Calculated properties

Compound; Space group; Functional; Remark; Result
La-123 (Ba2LaCu3O7); -; r2SCAN; -; "G 62 GPa; modulus of elasticity 160 GPa"
Na2SrTeI2; No. 129; r2SCAN+rVV10; -; "electron density-of-states effective mass 0.43 m0; valence-band DOS effective mass 0.99 m0; minimum energy separation to the next conduction band for states near the CBM 0.29 eV; smallest principal value of the conduction-band effective mass tensor 0.26 m0; energy separation between the CBM and the opposite-spin conduction band edge 0.00 eV; splitting between the lowest and next conduction bands at the conduction band minimum 0.30 eV"
manganosite (MnO); -; r2SCAN+U; -; "η_OER 0.79 V; ΔG(OH* → O*) 2.02 eV; free energy of adsorption ΔG_ads of OH 0.83 eV"
PbHo2Te4; No. 62; r2SCAN; 4f levels left out; theoretical energy band gap 1.30 eV
LiScHf4Zr15O39; P1; r2SCAN; -; ΔH_f -3.65 eV per atom
TaGe2(311) surface; No. 70; the study of adsorption in HSE06+D4 (starting from r2SCAN's structures); -; "H adsorption energy (HSE06+D4) -0.26 eV; Cl adsorption energy (HSE06+D4) -1.80 eV; ΔE_H* − ΔE_Cl* at the HSE06-D4 level 1.54 eV"
MoO3; C2; r2SCAN; -; ΔE vs. competing phases 64 meV per atom
Ba6Sr20MgO26; No. 8; r2SCAN; -; K_0 80 GPa